Simulation summary

Calculations on AlN [P63mc] (wurtzite, (0001)[1-100] shear under constant 2 GPa hydrostatic tension, other stress components relaxed, stress and strain relative to the hydrostatic state) with DFT (r2SCAN) yield a strain normal to the shear plane at 21% shear strain of 1.6 %, a strain normal to the shear plane at 24.5% shear strain of 1.9 %, a strain normal to the shear plane at 28% shear strain of 2.0 %, a strain normal to the shear plane at 29.6% shear strain of 2.1 %, a strain normal to the shear plane at 31.5% shear strain of 2.2 % and a strain normal to the shear plane at 35% shear strain of 2.2 %. Calculations on MoSi2 [I4/mmm] (C11b-type, under equal biaxial tensile strains in (001), zero stress normal to the plane) with DFT (r2SCAN) yield an ε_zz at ε_xx = ε_yy = 12% of -3.1 %, an ε_zz at ε_xx = ε_yy = 14% of -3.8 %, an ε_zz at ε_xx = ε_yy = 16% of -4.6 % and an ε_zz at ε_xx = ε_yy = 18% of -5.4 %. Calculations on NiSi [Pnma] (MnP prototype, b < a < c setting, pure shear stress on (101) along [010], other strains free to relax) with DFT (r2SCAN) (remark: past the peak, where the crystal may have given way) yield a strain normal to the shear plane at 11.8% shear strain of 2.8 %. Calculations on an ordered alloy with Ge substituting for 1 of 2 Si atoms in Si [Fd-3m] (neutral SiGe supercell, space group F-43m, (111)[11-2] shear, all other stress components relaxed) with DFT (r2SCAN) yield a strain normal to the shear plane at 1.4% shear strain of 0.0 %, a strain normal to the shear plane at 3.5% shear strain of 0.0 %, a strain normal to the shear plane at 7% shear strain of 0.1 %, a strain normal to the shear plane at 10.5% shear strain of 0.2 %, a strain normal to the shear plane at 14% shear strain of 0.2 % and a strain normal to the shear plane at 17.5% shear strain of 0.2 %. Calculations on Nb [Im-3m] (fully relaxed (112)[-1-11] shear deformation) with DFT (r2SCAN) yield a strain normal to the shear plane at 1.4% shear strain of -0.8 %. Calculations on GaN [P63mc] (wurtzite structure, under a constant hydrostatic tension of 2 GPa, in shear on (0001) along [1-100], other stresses relaxed, stress and strain counted from the hydrostatic state) with DFT (r2SCAN) yield a strain normal to the shear plane at 35.9% shear strain of 1.1 %. With DFT (r2SCAN), we obtain for BN [F-43m] (fully relaxed (111)[11-2] shear deformation) a strain normal to the shear plane at 21% shear strain of 1.0 %, a strain normal to the shear plane at 24.5% shear strain of 1.3 %, a strain normal to the shear plane at 28% shear strain of 1.6 %, a strain normal to the shear plane at 30.6% shear strain of 2.0 %, a strain normal to the shear plane at 31.5% shear strain of 1.8 % and a strain normal to the shear plane at 32.4% shear strain of 1.7 %. With DFT (r2SCAN), we obtain for Ag [Fm-3m] (fully relaxed (001)[100] shear deformation) a strain normal to the shear plane at 1.4% shear strain of 0.0 %, a strain normal to the shear plane at 3.5% shear strain of 0.5 %, a strain normal to the shear plane at 7% shear strain of 1.6 %, a strain normal to the shear plane at 8.8% shear strain of 2.3 %, a strain normal to the shear plane at 10.5% shear strain of 3.1 % and a strain normal to the shear plane at 11.4% shear strain of 3.6 %. Calculations on GaAs [F-43m] (under a constant hydrostatic pressure of 8 GPa, in shear on (111) along [11-2], other stresses relaxed, stress and strain counted from the hydrostatic state) with DFT (r2SCAN) yield a strain normal to the shear plane at 21% shear strain of -0.1 %, a strain normal to the shear plane at 24.5% shear strain of -0.3 %, a strain normal to the shear plane at 28% shear strain of -0.6 %, a strain normal to the shear plane at 31.5% shear strain of -1.0 % and a strain normal to the shear plane at 35% shear strain of -1.4 %. Calculations on TiSi2 [Fddd] (C54 cell with b < a < c, fully relaxed shear deformation in the (001)[010] slip system) with DFT (r2SCAN) (remark: past the first instability in r2SCAN) yield a strain normal to the shear plane at 24.5% shear strain of 2.4 % and a strain normal to the shear plane at 28% shear strain of 3.3 %. With DFT (r2SCAN), we obtain for Al2O3 [R-3c] (corundum-type structure, in biaxial tension in (11-20), equal strains in the plane, free along its normal) an ε_zz at ε_xx = ε_yy = 0.8% of -0.4 %, an ε_zz at ε_xx = ε_yy = 2% of -1.1 %, an ε_zz at ε_xx = ε_yy = 4% of -2.2 %, an ε_zz at ε_xx = ε_yy = 6% of -3.3 % and an ε_zz at ε_xx = ε_yy = 8% of -4.5 %. Calculations on Ta [Im-3m] (fully relaxed (112)[11-1] shear deformation) with DFT (r2SCAN) yield a strain normal to the shear plane at 28% shear strain of 1.3 %, a strain normal to the shear plane at 31.5% shear strain of 1.9 %, a strain normal to the shear plane at 35% shear strain of 2.4 %, a strain normal to the shear plane at 38.5% shear strain of 2.9 %, a strain normal to the shear plane at 42% shear strain of 3.5 % and a strain normal to the shear plane at 45.5% shear strain of 4.1 %. With DFT (r2SCAN), we obtain for InP [F-43m] (fully relaxed (001)[100] shear deformation) a strain normal to the shear plane at 1.4% shear strain of 0.0 %, a strain normal to the shear plane at 3.5% shear strain of 0.1 %, a strain normal to the shear plane at 7% shear strain of 0.4 %, a strain normal to the shear plane at 10.5% shear strain of 1.0 %, a strain normal to the shear plane at 14% shear strain of 1.8 % and a strain normal to the shear plane at 17.5% shear strain of 2.8 %. With DFT (r2SCAN), we obtain for WC [P-6m2] (WC prototype, fully relaxed shear in the (10-10)[-12-10] slip system) a strain normal to the shear plane at 21% shear strain of 3.6 %, a strain normal to the shear plane at 24.5% shear strain of 4.6 %, a strain normal to the shear plane at 28% shear strain of 5.6 % and a strain normal to the shear plane at 31.5% shear strain of 6.5 %. With DFT (r2SCAN), we obtain for Si3N4 [P63/m] (β-Si3N4-type structure, in shear on (01-10) along [0001], other stresses relaxed) a strain normal to the shear plane at 1.4% shear strain of 0.0 %, a strain normal to the shear plane at 3.5% shear strain of 0.0 %, a strain normal to the shear plane at 7% shear strain of 0.0 %, a strain normal to the shear plane at 10.5% shear strain of -0.1 %, a strain normal to the shear plane at 14% shear strain of -0.2 % and a strain normal to the shear plane at 17.5% shear strain of -0.3 %. With DFT (r2SCAN), we obtain for SiC [P63mc] (4H polytype, in shear on (10-11) along [-12-10], other stresses relaxed) a strain normal to the shear plane at 21% shear strain of 2.2 %, a strain normal to the shear plane at 24.5% shear strain of 2.8 %, a strain normal to the shear plane at 28% shear strain of 3.3 %, a strain normal to the shear plane at 31.5% shear strain of 3.8 % and a strain normal to the shear plane at 35% shear strain of 4.1 %. Calculations on Al3Sc [Pm-3m] (L12 structure, in shear on (111) along [11-2], other stresses relaxed) with DFT (r2SCAN) yield a strain normal to the shear plane at 1.4% shear strain of 0.0 %, a strain normal to the shear plane at 3.5% shear strain of 0.1 %, a strain normal to the shear plane at 7% shear strain of 0.4 %, a strain normal to the shear plane at 10.5% shear strain of 1.1 %, a strain normal to the shear plane at 14% shear strain of 2.1 % and a strain normal to the shear plane at 17.5% shear strain of 3.0 %. With DFT (r2SCAN), we obtain for CoSi2 [Fm-3m] (CaF2-type, (111) biaxial tension, equal in-plane strains, zero out-of-plane normal stress) (remark: past the first instability in r2SCAN) an ε_zz at ε_xx = ε_yy = 6% of -3.5 %, an ε_zz at ε_xx = ε_yy = 8% of -4.3 %, an ε_zz at ε_xx = ε_yy = 10% of -5.0 %, an ε_zz at ε_xx = ε_yy = 12% of -5.5 %, an ε_zz at ε_xx = ε_yy = 14% of -5.8 % and an ε_zz at ε_xx = ε_yy = 16% of -6.3 %. With DFT (r2SCAN), we obtain for WSi2 [I4/mmm] (C11b structure, in shear on (001) along [110], other stresses relaxed) a strain normal to the shear plane at 21% shear strain of 1.8 %, a strain normal to the shear plane at 24.5% shear strain of 2.7 %, a strain normal to the shear plane at 28% shear strain of 3.6 % and a strain normal to the shear plane at 29.8% shear strain of 4.0 %. With DFT (r2SCAN), we obtain for Cu [Fm-3m] (fully relaxed (001)[100] shear deformation) a strain normal to the shear plane at 12.2% shear strain of 4.0 %. Calculations on W [Im-3m] (fully relaxed (110)[1-11] shear deformation) with DFT (r2SCAN) yield a strain normal to the shear plane at 1.4% shear strain of 0.0 %, a strain normal to the shear plane at 3.5% shear strain of 0.1 %, a strain normal to the shear plane at 7% shear strain of 0.4 %, a strain normal to the shear plane at 10.5% shear strain of 1.0 %, a strain normal to the shear plane at 14% shear strain of 1.8 % and a strain normal to the shear plane at 17.5% shear strain of 2.7 %. With DFT (r2SCAN), we obtain for ZrO2 [P42/nmc] (tetragonal structure, in shear on (011) along [100], other stresses relaxed) a strain normal to the shear plane at 5.2% shear strain of -0.6 % and a strain normal to the shear plane at 7% shear strain of -1.3 %. Calculations on Al [Fm-3m] (in biaxial tension in (111), equal strains in the plane, free along its normal) with DFT (r2SCAN) yield an ε_zz at ε_xx = ε_yy = 0.8% of -0.6 %, an ε_zz at ε_xx = ε_yy = 2% of -1.5 %, an ε_zz at ε_xx = ε_yy = 4% of -3.0 %, an ε_zz at ε_xx = ε_yy = 6% of -4.4 %, an ε_zz at ε_xx = ε_yy = 8% of -5.9 % and an ε_zz at ε_xx = ε_yy = 10% of -7.3 %. Calculations on CdTe [F-43m] (fully relaxed (111)[1-10] shear deformation) with DFT (r2SCAN) yield a strain normal to the shear plane at 40.2% shear strain of -3.1 % and a strain normal to the shear plane at 42% shear strain of -3.3 %. With DFT (r2SCAN), we obtain for TiN [Fm-3m] (under equibiaxial tensile strain in the (111) plane, relaxed along the normal) (remark: past the first instability in r2SCAN) an ε_zz at ε_xx = ε_yy = 10% of -5.7 %, an ε_zz at ε_xx = ε_yy = 12% of -6.9 %, an ε_zz at ε_xx = ε_yy = 14% of -8.2 %, an ε_zz at ε_xx = ε_yy = 16% of -9.7 %, an ε_zz at ε_xx = ε_yy = 18% of -11.9 % and an ε_zz at ε_xx = ε_yy = 19% of -13.4 %. With DFT (r2SCAN), we obtain for Ir [Fm-3m] (in shear on (111) along [11-2], other stresses relaxed) a strain normal to the shear plane at 1.4% shear strain of 0.0 %, a strain normal to the shear plane at 3.5% shear strain of 0.1 %, a strain normal to the shear plane at 7% shear strain of 0.4 % and a strain normal to the shear plane at 10.5% shear strain of 0.9 %. With DFT (r2SCAN), we obtain for C [Fd-3m] (fully relaxed (001)[100] shear deformation) a strain normal to the shear plane at 1.4% shear strain of 0.0 %, a strain normal to the shear plane at 3.5% shear strain of 0.1 %, a strain normal to the shear plane at 7% shear strain of 0.4 %, a strain normal to the shear plane at 10.5% shear strain of 0.9 %, a strain normal to the shear plane at 14% shear strain of 1.6 % and a strain normal to the shear plane at 17.5% shear strain of 2.4 %. Calculations on Ga2O3 [C2/m] (monoclinic β-gallia structure, b < c < a, β = 104°, isotropic in-plane tensile strain in (100), stress-free along the normal) with DFT (r2SCAN) (remark: past the first instability in r2SCAN) yield an ε_zz at ε_xx = ε_yy = 8% of -8.5 %, an ε_zz at ε_xx = ε_yy = 8.6% of -8.7 %, an ε_zz at ε_xx = ε_yy = 9% of -8.8 %, an ε_zz at ε_xx = ε_yy = 9.2% of -8.9 %, an ε_zz at ε_xx = ε_yy = 9.5% of -8.9 % and an ε_zz at ε_xx = ε_yy = 10% of -8.8 %. Calculations on RuAl [Pm-3m] (in shear on (001) along [100], other stresses relaxed) with DFT (r2SCAN) (remark: past the first instability in r2SCAN) yield a strain normal to the shear plane at 17.5% shear strain of 1.7 %, a strain normal to the shear plane at 21% shear strain of 2.2 %, a strain normal to the shear plane at 24.5% shear strain of 2.5 %, a strain normal to the shear plane at 28% shear strain of 2.1 % and a strain normal to the shear plane at 31.5% shear strain of 1.1 %.